Compound, Symmetry, System, Theory, Remark, Result
δ′-Ti2N, I41/amd, -, r2SCAN, -, mean CLTE (100 K) 1.6 ppm/K; mean CLTE (200 K) 3.8 ppm/K; mean CLTE (300 K) 5.1 ppm/K; mean CLTE (400 K) 5.7 ppm/K; mean CLTE (500 K) 6.1 ppm/K; mean CLTE (700 K) 6.5 ppm/K
InSc3S6, #146, at 300 K, r2SCAN, -, κ_lat (a axis) 2.8 W/(m K); κph ∥ b 2.8 W/(m K); lattice thermal conductivity along the c axis 3.1 W/(m K)
ordered Mg0.5Hg0.5Te, #160, -, r2SCAN and r2SCAN+rVV10, -, static εr 13.3
ThRhSb, F-43m, electrons, r2SCAN with spin–orbit coupling, "The undoped crystal's own electrons and holes change the coefficient by 10 μV/K or more up to 10¹⁹ per cm³ at 900 K, and the second set's often at heavier doping and lower temperature too. Those values hang on the gap, and on giving electrons and holes the same relaxation time. HSE06 gives these bands a gap of 1.15 eV", thermoelectric power at 600 K and a carrier density of 1e+18 cm⁻³ -646 μV K⁻¹; thermoelectric power at 600 K and a carrier density of 1e+19 cm⁻³ -449 μV K⁻¹; thermoelectric power at 600 K and a carrier density of 1e+20 cm⁻³ -257 μV K⁻¹; thermoelectric power at 600 K and a carrier density of 1e+21 cm⁻³ -102 μV K⁻¹
CdGa4As4S, R3m, -, r2SCAN, -, Kurtz–Perry effective second-harmonic generation coefficient dKP 82.1 pm/V; max. d_SHG (all polarizations parallel) 116 pm/V; Miller coefficient 0.101 pm/V
ordered CdSe0.75S0.25, #31, -, r2SCAN+rVV10 and r2SCAN, -, "highest electromechanical coupling k² in the thickness-shear mode 3.8 %; maximum effective transverse piezoelectric coefficient e31,f 0.38 C/m2; maximum harvesting FOM (e31,f)²/(ε_0ε_r) 1.7 GPa"
Zn3GaAlSe6, R3, at 600 K, r2SCAN, -, intragranular κ_lat along the a axis (grain size 100 nm) 1.7 W/(m K); κL ∥ b (within one 100 nm grain) 1.7 W/(m K); c-axis lattice thermal conductivity of a single 100 nm grain 1.9 W/(m K)
In2Ir3Ti2, #166, -, PBEsol with spin–orbit coupling, -, intraband plasma frequency Ωp 3.2 eV; RMS Fermi speed 0.40 ×10⁶ m/s; ħω_ln 15 meV; Allen–Dynes root-mean-square phonon frequency ω2 20 meV; Eliashberg function moment 2∫ω α²F(ω) dω 96 meV²; phonon energy at 50% of the integrated e-ph coupling strength λ 15 meV
molybdenite (MoS2), #194, electrons in the conduction band, r2SCAN with spin–orbit coupling, "The undoped crystal's own electrons and holes change the coefficient by 10 μV/K or more up to 10¹⁸ per cm³ at 900 K, and the second set's often at heavier doping and lower temperature too. Those values hang on the gap, and on giving electrons and holes the same relaxation time. r2SCAN usually makes a gap too narrow. HSE06 gives these bands a gap of 1.42 eV", maximum S²σ/τ at 300 K 29 ×10¹⁰ W/(m K² s); maximum S²σ/τ at 600 K 67 ×10¹⁰ W/(m K² s); maximum S²σ/τ at 900 K 90 ×10¹⁰ W/(m K² s)
Nb3Bi2S6, #193, -, r2SCAN, -, vib. free energy (50 K) 42 meV per atom; vib. free energy (100 K) 39 meV per atom; vib. free energy (200 K) 23 meV per atom; vib. free energy (298 K) -3 meV per atom; vib. free energy (600 K) -121 meV per atom; vib. free energy (1000 K) -337 meV per atom
Rb2Pt3S4, Fmmm, at 600 K, r2SCAN+rVV10, -, median velocity of phonons carrying heat along the worst-conducting direction 0.85 km s⁻¹; median heat-carrier lifetime in the least thermally conductive direction 6.3 ps
Cd2Mg2Te3Se, #5, -, r2SCAN+rVV10, -, vib. free energy (50 K) 24 meV per atom; vib. free energy (100 K) 17 meV per atom; vib. free energy (200 K) -9 meV per atom; vib. free energy (298 K) -47 meV per atom; vib. free energy (600 K) -206 meV per atom; vib. free energy (1000 K) -477 meV per atom